DFT results

Calculations on a dilute Y impurity in V5SiC2 (I4/mcm) with r2SCAN yield an Y solution energy E_sol of 2.83 eV, a solution energy of Y at the solubility limit of 3.39 eV and a lattice volume change per dissolved yttrium atom of 12.4 Å³. With r2SCAN, we obtain for a dilute Y impurity in NbRe (Cmmm) an Y solution energy E_sol of 1.57 eV, a solution energy of Y at the solubility limit of 2.02 eV and a lattice volume change per dissolved yttrium atom of 5.3 Å³. With r2SCAN, we obtain for a dilute Y solute in Ti2InN (P63/mmc) an Y solution energy E_sol of 0.09 eV, a solution energy of Y at the solubility limit of 1.50 eV and a lattice volume change per dissolved yttrium atom of 12.2 Å³. With r2SCAN, we obtain for a dilute Y solute in ZrMoN (P4/nmm) an Y solution energy E_sol of -2.02 eV, a solution energy of Y at the solubility limit of 0.75 eV and a lattice volume change per dissolved yttrium atom of 4.3 Å³. With r2SCAN, we obtain for a dilute Y impurity in MAX-phase niobium gallium carbide an Y solution energy E_sol of -0.39 eV, a solution energy of Y at the solubility limit of 1.25 eV and a lattice volume change per dissolved yttrium atom of 9.8 Å³.